Simulation summary

- first-order saddle point on the gas-phase protolysis pathway from Ta(CH3O)5 + HI to Ta(CH3O)4I + CH3OH, on the singlet potential energy surface: ωB97X-D3(BJ) length of the Ta-O bond being cleaved 2.00 Å, bond order (Mayer) of the Ta–O bond undergoing cleavage 0.80, length of the H-I bond being cleaved 1.68 Å, bond order (Mayer) of the H–I bond undergoing cleavage 0.82, incipient Ta–I bond distance 3.83 Å, BO_Mayer(Ta–I) of the forming bond 0.14
- amorphous ternary oxide containing gallium and zinc in a mole ratio of 1 to 1, O atom (bonded to 2 Ga and 1 Zn; 3.31 Å from the defect) at an O vacancy (charge +2; the missing O was bonded to 2 Ga and 1 Zn; nearest metals Ga at 2.0 Å, Ga at 2.1 Å, Zn at 2.5 Å, Ga at 3.3 Å and Ga at 3.4 Å): LAK on r2SCAN geometries (remark: such values missed their lab check; a learned potential made the glass) ¹⁷O quadrupolar coupling constant C_Q 4.64 MHz
- Ruddlesden-Popper phase Sr5Ti4O13 with 1 La-for-Sr and 1 Al-for-Ti substitutions per 2 formula units, lowest-energy ordering found, relaxed to zero stress, SG C2, in-plane axes of the ideal Ruddlesden-Popper cell labeled a ≤ b: LDA (remark: the same calculation in r2SCAN+rVV10 missed its lab check; functionals disagree on whether it's polar; the cell is polar, so this may be a frozen ferroelectric's response; its symmetry isn't settled) frequency of the soft mode polarized along a 61 cm⁻¹, soft phonon frequency for polarization along b 138 cm⁻¹, soft-mode frequency along the c axis 186 cm⁻¹, relative contribution of the soft mode to the lattice dielectric constant along a 0.15, Δε_soft/ε_ion along b 0.22, soft-mode fraction of the ionic dielectric constant along c 0.15
- amorphous ternary oxide containing indium and zinc in a mole ratio of 1 to 1, Zn atom (bonded to 4 O; 2.96 Å from the defect) at interstitial H (charge +1; as a hydroxyl; nearest metals Zn at 2.3 Å, Zn at 2.3 Å, Zn at 2.6 Å, Zn at 2.9 Å and In at 3.0 Å): HSE06 on r2SCAN geometries (remark: such values missed their lab check; a learned potential made the glass) ⁶⁷Zn quadrupolar coupling constant C_Q 22.5 MHz
- an extra Ar atom in amorphous Ti37Al27C36, in one cell, at the most stable site, with nearby atoms Al 2.62, Ti 2.66, Ti 2.72, Ti 2.80, C 2.81, C 2.97, C 2.97 Å away, without zero-point energy: PBEsol on rescaled r2SCAN geometries (remark: not checked against measurements; a site's energy may be too low, if the glass itself settled; a most stable site has a host atom moved to another place, and a lower one may have been missed; a learned potential made the glass) E_sol per atom at the most stable site, Ar gas reference 3.25 eV
- hexagonal niobium disilicide (NbSi2) (P6_222), Hf_Si, rich limits from the elemental reference phases or the onset of spontaneous vacancy formation, neglecting secondary compound phases: PBEsol on r2SCAN geometries (remark: not checked against measurements) heat of solution of bulk hafnium at the Nb-rich limit 0.88 eV, heat of solution of bulk hafnium at the Si-rich limit 1.87 eV
- amorphous ternary oxide containing indium and zinc in a mole ratio of 1 to 3, Zn atom (neighbours O at 1.93, 1.99 and 1.99 Å; H at 1.66 Å; nearest metal Zn at 2.82 Å; 1.66 Å from the defect) at an O vacancy holding one H (charge -1; as H on metal; the missing O was bonded to 1 In and 3 Zn; nearest metals In at 1.5 Å, Zn at 1.8 Å, Zn at 1.9 Å, Zn at 2.2 Å and In at 3.3 Å): r2SCAN (remark: not checked against measurements; a learned potential made the glass; it may ionize in a larger cell; metals trap two of the electrons, and in HSE06 such forms are almost never as stable as charge +1; without the cell's charged background, about 0.2 eV higher per unit of positive charge; with the core hole its sign may differ) initial-state chemical shift of the Zn 1s binding energy from its mean in the defect-free film 0.52 eV, Zn 1s binding energy shift without final-state effects, relative to the same atom in the absence of the defect 0.42 eV
- antipolar orthorhombic (Pbca) ZrO2 with N on 3.12% of the anion sites and H on 3.12% of the anion sites, no external stress, supercell composition Zr32O60N2H2: LDA (remark: not checked against measurements) shortest lattice parameter of the pseudocubic cell 4.990 Å, b_pc (a_pc ≤ b_pc ≤ c_pc) 5.048 Å, long-axis lattice parameter of the pseudocubic cell 5.206 Å
- solid Ir(C10H16)(C5Me5) (C10H16 has SMILES CC1=C(C)C(C)C(C)=C1C), molecular crystal, space group Pbca, 8 formula units per primitive cell, hypothetical packing copied from the Rh analogue: rev-vdW-DF2 mean Ir-C bond length 2.195 Å, min. intermol. H-H dist. 2.17 Å, minimum intermolecular C–H distance 2.79 Å, min. intermol. C-C dist. 3.67 Å
- MFM capacitor at V = 0 (film: Pca21 ZrO2 (001), both electrodes: TiN (111) with Ti termination), 8 cation planes thick, rock-salt TiN strained to fit the film, abrupt single-domain model, polarization counted from cubic fluorite, with 1/2 O added for each outermost cation at its top interface: LDA on r2SCAN+rVV10 geometries (remark: not checked against measurements; a band edge is near the Fermi level in r2SCAN+rVV10, so carriers may spill into the film; electrons in the film probably pin an interface's barrier) ΔΦ_Bn (mean of top and bottom interfaces, up minus down polarization) 0.17 eV
- cubic cobalt aluminide (CoAl) (Pm-3m), random vacancies on the Al sublattice, defect concentration 12% on the Al sublattice, 6.1 per 100 sites overall, FM starting configuration, frozen lattice, orientationally averaged: PBEsol + Kubo-Greenwood (remark: not fully relaxed) single-spin-channel residual resistivity ρ_0 (spin parallel to the initial magnetisation) 81 μΩ-cm, ρ_0↓ (↓ = spin antiparallel to the starting moments) 130 μΩ-cm
- reaction Ni(Me-amd)2* → Ni(Me-amd)* + Me-amd* on Al-terminated NiAl(100), Me-amd: N,N'-dimethylacetamidinate: harmonic transition-state theory on optB88-vdW//rev-vdW-DF2 (remark: the same calculation in rev-vdW-DF2 missed its lab check on barriers) log10 of the forward rate coefficient in s⁻¹ at 200 °C 11.0, log10 of the forward rate coefficient in s⁻¹ at 300 °C 11.3, log10 of the forward rate coefficient in s⁻¹ at 400 °C 11.5, log₁₀(k_−1/s⁻¹), reverse step, per site with θ = 1 for each reacting adsorbate, T = 300 °C 2.1, log₁₀ of the surface reaction probability per collision from the gas phase at 300 °C 0.0
- Co substituting for Ni at the coincidence interface of NiAl(110) with Si-terminated 3C-SiC(111), most stable site, one solute atom per 1.16 nm², matched at 10:14 surface cells, rotated by 10.9°, SiC strained by 1.4% and -0.6%: r2SCAN (remark: an idealized interface, with no sites tried inside the SiC) Voronoi volume of the Co solute 12.9 Å^3
- a-InGaZnO (In:Ga:Zn = 3:1:2), Zn atom (bonded to 4 O; 3.92 Å from the defect) at interstitial H (charge -1; as H on metal; nearest metals In at 1.8 Å, Zn at 2.0 Å, Ga at 2.7 Å, In at 2.8 Å and Zn at 2.9 Å): HSE06 on r2SCAN geometries (remark: such values missed their lab check; a learned potential made the glass; usually not the lowest form at this charge; includes a lasting rearrangement of the glass) ⁶⁷Zn quadrupolar coupling constant C_Q -20.9 MHz
- gaseous LaCl3(NMe3), name: trichloro(trimethylamine)lanthanum: G0W0@ωB97X-D3(BJ)//ωB97X-D3(BJ) (remark: not checked against measurements) binding energy of occupied level 7, counted from the highest, with levels of like energy grouped 14.3 eV, binding energy of occupied level 8, counted from the highest, with levels of like energy grouped 14.6 eV, binding energy of occupied level 9, counted from the highest, with levels of like energy grouped 15.4 eV, binding energy of occupied level 10, counted from the highest, with levels of like energy grouped 17.3 eV, binding energy of occupied level 11, counted from the highest, with levels of like energy grouped 17.6 eV, binding energy of occupied level 12, counted from the highest, with levels of like energy grouped 21.1 eV
- initially bare Rh(100), after adsorbing 20.9 H per nm², removal of one surface atom as Rh(g), 1.15 nm² cell: r2SCAN+rVV10 (remark: not checked against measurements; an upper bound; r2SCAN+rVV10's magnetism here may be an artefact) lowest removal energy found among the sites, with any ligands supplied by the surface 7.56 eV
- initially bare monoclinic WO3 (001) surface after exchanging 2.8 O nm⁻² for 2 Br apiece, removal of one surface atom as WO2Br2(g), 1.08 nm² slab cell: HSE06//r2SCAN+rVV10 (remark: not checked against measurements; an upper bound) lowest removal energy found among the sites, with any ligands supplied by the surface 2.04 eV
- cleavage of the Si–Ge bond by HF in water for the SiF3-Ge(GeH3)3 cluster model of SiGe, 3 additional explicit H₂O, etchant at 1 mol L⁻¹, associative reaction path: ωB97M-V/SMD//B3LYP-D4 (remark: this method missed its lab check) free energy of the pre-reaction complex with respect to the isolated reactants at 25 °C 31.5 kJ mol⁻¹, G_rel of the 1st intermediate (adduct, T = 25 °C, referenced to separated reactants) 9.2 kJ mol⁻¹, Gibbs free energy of TS2 (Si–Ge bond cleavage) relative to the separated reactants at 25 °C 72.9 kJ mol⁻¹, relative free energy of the bond-cleaved second intermediate bearing a new group on its center (25 °C, sum of isolated reactants set to zero) 64.7 kJ mol⁻¹, relative Gibbs energy of TS3 at 25 °C (Si-O bond formation and H transfer, separated reactants = 0) 66.4 kJ mol⁻¹, relative free energy of the product complex (PC) at 25 °C, with the sum of the isolated reactants set to zero -68.2 kJ mol⁻¹
- H_i in a-In-Ga-Zn-O (In:Ga:Zn = 2:1:2): r2SCAN (remark: a learned potential made the glass; not checked against measurements) SD over sites of the lowest one-hop proton transfer barrier to another O, charge state +1 0.22 eV
- shorted capacitor of polar (Pca21) Hf0.5Zr0.5O2 (001) on Ti-ended TiN(111) and under Pd(111), 8 cation planes thick, ordered alloy, rock-salt TiN and fcc Pd strained to fit the film, abrupt single-domain model, polarization counted from cubic fluorite, polarized toward the top interface, planes counted from the interface that the polarization points away from: r2SCAN+rVV10 (remark: not checked against measurements; the top electrode is strained by up to 5.4%) N(E_F) in cation plane 1 0.15 per eV per cation, N(E_F) in cation plane 2 0.0050 per eV per cation, N(E_F) in cation plane 3 0.00039 per eV per cation, N(E_F) in cation plane 4 3.6e-05 per eV per cation, N(E_F) in cation plane 5 4.6e-05 per eV per cation, N(E_F) in cation plane 6 0.00067 per eV per cation
- Al(C2H5)2Cl on the Al/Cu-terminated η2-CuAl(001) surface, with a the longest and b the shortest cell axis: rev-vdW-DF2 (remark: this method missed its lab check on binding energies) G_ads (harmonic), 10 Pa, 200 °C -0.41 eV, G_ads (harmonic), 10 Pa, 300 °C -0.13 eV, G_ads (harmonic), 10 Pa, 400 °C 0.14 eV
- Ge(111) with a single hydrogen atom chemisorbed on each first-layer germanium atom, etch step (*Ge)2Ge(OH)2 + H2O(g) + NH3(g) → (*Ge)Ge(OH)3 + *GeH + NH3(g) (H2O breaking the Ge-Ge back bond, with NH3 as the proton's relay; once the site has reacted with 1 H2O), A_cell = 1.25 nm²: HSE06-D3(BJ)//r2SCAN+rVV10 (remark: its k-points omit Γ, so the gap may be too wide; the saddle covers only a later part of the step) calculated thin-slab band gap including surface states at the transition state 1.76 eV
- low-cristobalite SiO2(101) covered with OCH3 at an areal density of 4.9 nm⁻², C atom (in C2H6N; bonded to 3 H and N; one of 2 alike) of reacted SiMe3(NMe2) (split into C3H9Si (on O) and C3H9N (with CH3 from the slab, with no bond to the surface)), surface coverage 0.61 nm⁻²: PBEsol ΔSCF on r2SCAN+rVV10 geometries (remark: not checked against measurements; other products may be lower) shift in carbon 1s binding energy from its value for C bonded to 3 H and one N in N,N-dimethyltrimethylsilylamine vapour -1.03 eV
- a-InGaZnO (In:Ga:Zn = 1:4:1), Ga atom (bonded to 4 O at 1.82 to 1.96 Å), pristine structure from quench run 7: LAK on r2SCAN geometries (remark: such values missed their lab check; a learned potential made the glass) ⁷¹Ga quadrupolar coupling constant C_Q -25.7 MHz